Simulation summary

r2SCAN gives silica (space group #4) a formation energy per atom of -3.01 eV atom⁻¹. When SiO2 (low-quartz, P3121) is measured, the formation enthalpy is -910.6 kJ/mol, or -3.1461 eV/atom (298 K).
r2SCAN gives CuPmSi (space group #189) a crystal density of 6.79 g/cm^3, an energy relative to competing phases of 155 meV/atom and a DOS at E_F of 0.15 per eV per atom.
r2SCAN predicts that TiPb₂O₆ (space group #136) has a cell volume per atom of 12.8 Å^3/atom.
r2SCANh predicts that BeLi₂Cl₄ (space group #82) has a computed band-gap energy of 7.53 eV.
r2SCAN predicts that AgLaOSe (space group #67) has a crystal density of 6.75 g/cm^3, an energy relative to competing phases of 22 meV/atom and an E_coh of 5.24 eV atom⁻¹.
HSE06 predicts that HgKRbS₂ (space group #129) has a computed direct band gap of 3.04 eV.
HSEsol gives SrAg2SnSe4 (space group I-42m) (no spin) a cell volume per atom of 26.1 Å^3/atom.
r2SCAN predicts that NbFe₂MnO₆ (space group #1) has a formation energy per atom of -2.11 eV atom⁻¹.
r2SCAN+U gives Mo₄Cr₇Li₅O₁₉ (space group #1) a crystal density of 5.13 g/cm^3 and an energy relative to competing phases of 65 meV/atom.
r2SCAN gives ZnMn2Se3 (space group Imm2) a maximum local magnetic moment of 4.25 μ_B, a spontaneous magnetization of 0.00 T and a lowest energy among non-FM spin configurations, referenced to FM of -100 meV per magnetic atom.
r2SCAN predicts that Cs3SbS3 (space group R3m) has a formation energy per atom of -1.13 eV atom⁻¹.
r2SCAN gives PdCdCs₂F₆ (space group #225) a computed band-gap energy of 1.65 eV.
r2SCAN gives V2PtC (space group P63/mmc) a total magnetic moment per atom of 0.00 μB/atom.
r2SCAN predicts that HgCdPCl2 (space group C2/m) has a computed band-gap energy of 2.37 eV.
r2SCAN+U predicts that Co₂CsO₄ (space group #82) has a formation energy per atom of -1.17 eV atom⁻¹.
r2SCAN predicts that Al₂GaScO₆ (space group #146) has a bulk modulus K of 221 GPa.
PBE predicts that ZnSrSbF (space group #129) has a crystal density of 5.43 g/cm^3, an energy relative to competing phases of 3 meV/atom, an E_coh of 3.42 eV atom⁻¹ and a DOS at E_F of 0.05 per eV per atom.
G0W0 with spin-orbit coupling predicts that Bi₂BaO₆ (space group #162) has a computed band-gap energy of 3.22 eV. Measurements on Bi2BaO6 (P-31m) find an optical gap of 2.6 eV (diffuse reflectance).
r2SCAN gives AlVOs₂ (space group #225) a shear modulus of 163 GPa and an elastic modulus (E) of 413 GPa.
r2SCAN predicts that wolframite-type indium tantalate has a formation energy per atom of -2.63 eV atom⁻¹.
r2SCAN gives gamma'-MoC (space group P63/mmc) a C p-projected N(E_F) of 0.103 per eV per atom of any kind.
PBE gives Y₂CaTe₂S₂ (space group #166) a crystal density of 4.34 g/cm^3, an energy relative to competing phases of 109 meV/atom and an E_coh of 4.75 eV atom⁻¹.
r2SCAN gives UAsN (space group #129) a cell volume per atom of 16.6 Å^3/atom.
r2SCAN+U gives WMnKF₆ (space group #47) a formation energy per atom of -2.79 eV atom⁻¹.
r2SCAN predicts that distorted rutile molybdenum dioxide has a crystal density of 6.47 g/cm^3, an energy relative to competing phases of -105 meV/atom, an E_coh of 5.88 eV atom⁻¹ and a DOS at E_F of 0.16 per eV per atom. As measured, MoO2 (P21/c) has a density of 6.44 g/cm³ (monoclinic) and a cohesive energy of 6 eV per atom (heat of atomization of crystalline solid).
r2SCAN+rVV10 predicts that K4Cu3Cl8 (space group I4/mmm) has a computed band-gap energy of 0.26 eV.
PBE gives MnKCl₄ (space group #148) a total magnetic moment per atom of 0.67 μB/atom.
PBE gives Mg₆SiSb₂Te (space group #65) a formation energy per atom of -0.30 eV atom⁻¹.
HSE06 gives YCaLiF₆ (space group #88) a computed direct band gap of 9.80 eV.
r2SCAN predicts that In₂BaP₂ (space group #11) has a formation energy per atom of -0.77 eV atom⁻¹.
r2SCAN+rVV10 predicts that Ba2SbCl (space group Fm-3m) has a crystal density of 5.20 g/cm^3, an energy relative to competing phases of 104 meV/atom and an E_coh of 4.04 eV atom⁻¹.
r2SCAN+D4 gives lithium dihydrogen phosphate (space group #101) a total magnetic moment per atom of 0.00 μB/atom.